Calculated properties

[HSE06 on r2SCAN geometries] InGaZnO₄ quenched into the amorphous state at 3 K ps⁻¹, O atom (bonded to 2 In and 1 Ga; 2.57 Å from the defect) at an O vacancy (charge 0; the missing O was bonded to 3 In and 1 Zn; nearest metals In at 1.4 Å, In at 2.0 Å, In at 2.7 Å, Zn at 2.7 Å and Ga at 3.1 Å) (remark: such values missed their lab check; a learned potential made the glass; it may ionize in a larger cell; the sign means little, as η is near 1): ¹⁷O quadrupolar coupling constant C_Q = 4.93 MHz
[r2SCAN molecular dynamics] rearranged form of amorphous SiO2 with OH, recoil ejection of O from the surface, kick along the outward normal to the O atom, which has 2 O-Si bonds to the surface and lies 1.59 Å below the highest atom, 1.45 nm² cell at 0 K, one trajectory after a recoil of 12.58 eV (remark: a learned potential made the glass): instantaneous E_k of O in the surface-normal direction at 4.5 fs = 10.48 eV, instantaneous E_k of O in the surface-normal direction at 9.73 fs = 6.64 eV, instantaneous E_k of O in the surface-normal direction at 15.32 fs = 3.99 eV, instantaneous E_k of O in the surface-normal direction at 23.79 fs = 2.69 eV, instantaneous E_k of O in the surface-normal direction at 32.79 fs = 1.98 eV, instantaneous E_k of O in the surface-normal direction at 44.79 fs = 1.54 eV